DFT results

With r2SCAN+rVV10, we obtain for the reaction Si-F + H2O → Si-OH + HF of one molecule with one Si-F bond in Si₃₆F₈O₆₈ model of FSG (SiOF) containing 7 atom % F (at one 1.58 Å bond picked for a low transition state, with the attacked Si bonded to 1 F and 3 O, and the leaving F to 1 Si, in the product) (remark: the glass is a bond-switching model) an internuclear distance r between the attacked silicon and the oxygen of the attacking molecule of 1.61 Å. Calculations on dissociative ionization of gas-phase ZrH₂F by electron impact to give ZrH₂⁺ + F + 2e⁻ with PBE0-D3(BJ)//ωB97X-D3(BJ) (remark: not checked against measurements) yield a thermodynamic threshold energy at 0 K of 13.77 eV. Calculations on an inhibitor layer of 1,3-diisopropylimidazol-2-ylidene (bound by IiPr + H* → C9H17N2*) on methylated amorphous SiO2 (a model of SiOCH), with 2.8 Si-CH3 and 1.4 OH per nm² (1.45 nm² cell) with r2SCAN+rVV10 (remark: this method missed its lab check on layers' densities and losses; one more molecule would fit; one patch of a glass that a learned potential made; the slab may have a lower form) yield a mean reaction energy of the molecules added between 0 and 0.7 per nm² of -1.56 eV and a mean reaction energy of the molecules added between 0.7 and 1.4 per nm² of -1.02 eV. With PBE0-D3(BJ)//ωB97X-D3(BJ), we obtain for the gas-phase dissociative ionization e⁻ + SeH(SiMe3) → Se(SiMe3) + H⁺ + 2 e⁻ (remark: not checked against measurements) a thermodynamic threshold energy at 0 K of 16.84 eV. Calculations on Ta(HF)NF2 adsorbed on N-terminated ε-TaN(10-11) with rev-vdW-DF2 (remark: some starts fell apart, so it may be short-lived) yield a d_min(Ta–N), adsorbate Ta to surface N of 2.02 Å, a shortest Ta_ads–Ta_surf distance of 2.74 Å, a d_min(F–Ta), adsorbate F to surface Ta of 2.11 Å, a d_min(N–Ta), adsorbate N to surface Ta of 2.06 Å, a maximum Ta-F bond length within the adsorbate of 2.42 Å and a d(F–H) in the adsorbate of 0.96 Å. Calculations on an In atom (bonded to 6 O at 2.11 to 2.25 Å) in a-In-Zn-O (cation ratio In:Zn = 1:2) (melt-quench model no. 1, without defects) with HSE06 on r2SCAN geometries (remark: such values missed their lab check, which had only other elements; a learned potential made the glass) yield a QCC C_Q for In-115 of -181 MHz. Calculations on a Cl atom (in ClSi; bonded to Si) of reacted SiCl2 (split into ClSi (on Al and Ru) and Cl (on Al and Ru)) on bare, unpassivated (110) RuAl (surface coverage 1.00 nm⁻²) with RPBE ΔSCF on r2SCAN+rVV10 geometries (remark: not checked against measurements; other products may be lower) yield a ΔBE(Cl 2p3/2) vs. Cl bonded to Si in SiCl₂(g) (adsorbate-free surface work function Φ added) of -2.48 eV. Calculations on missing O atom near the interface of amorphous SiO₂ with amorphous InGaZnO₄ (5.9 Å into the amorphous SiO2 from interface 2, total charge 0, reaction: Si-Si + H2 → Si-H + H-Si) with RPBE (remark: one path at one site in one model; may include a change elsewhere in the stack; not checked against measurements) yield a formation energy of the initial state from the neutral site and gas-phase H₂ of 0.21 eV, a relative energy of the transition state (zero: separated neutral site and H₂ gas molecule) of 2.84 eV and a final-state energy relative to the isolated neutral site and gas-phase H₂ of 1.03 eV. With DFT-r2SCAN, we obtain for O on C's site next to a vacancy of C in 4H-SiC (P63mc) (in the lowest form on its migration path) (remark: a rival form or path lies close; not checked against measurements) a relaxation volume ΔV_rel of the +2 charge state, Fermi energy at the valence band edge of -1.6 Å³ and a relaxation volume at charge +2, Fermi level at the bottom of the conduction band of -0.9 Å³. With r2SCAN-D4//ωB97X-D3(BJ), we obtain for the electron-induced dipolar dissociation of gaseous GeH₃Br into H⁻ and GeH₂Br⁺ (remark: not checked against measurements) a thermodynamic threshold energy at 0 K of 10.66 eV. Calculations on a Ga atom (bonded to 5 O at 1.87 to 1.97 Å) in a-In-Ga-O (cation ratio In:Ga = 1:5) (melt-quench model no. 1, without defects) with DFT-r2SCAN (remark: such values missed their lab check; a learned potential made the glass) yield a quadrupole interaction constant C_Q of the ⁷¹Ga nucleus of 10.6 MHz and an EFG tensor asymmetry of 0.53. With PBEsol ΔSCF on r2SCAN+rVV10 geometries, we obtain for a surface Ru atom (bonded to 9 Ru, and to Cl of the adsorbate; level with the adsorbate-free surface's top heavy atom; one of 3 alike) beside reacted SiMe3Cl (split into C3H9Si (on Ru) and Cl (on Ru)) on adsorbate-free Ru(0001) (surface coverage 0.99 nm⁻²) (remark: its lab check passed, but had no case like this; other products may be lower) a Ru 3d5/2 core-electron binding energy (CEBE) from E_F on a scale anchored to one measured line of 279.75 eV and a ΔBE(Ru 3d5/2) vs. the substrate peak of -0.24 eV.